Simulation summary

| Crystal | Case | Functional | Remark | Wave number (harmonic) [cm^-1] |
|---|---|---|---|---|
| α-cristobalite SiO2(101) with 4.9 single silanols per nm² | band of the O-H stretch of hydrogen-bonded OH bonded to Si (the higher in wavenumber of 2 such; one mode per cell) at the reacting site before the step Ge-O-H* + Hf(NMe2)4 → Ge-O-Hf(NMe2)3* + HNMe2 (earlier: GeCl4 binds at O-H and loses Cl as HCl, then H2O replaces the grafted group's Cl with OH, releasing HCl (three times)), 1.6 nm² cell | DFT (PBEsol) | such values missed their lab check in r2SCAN+rVV10 | 3318 |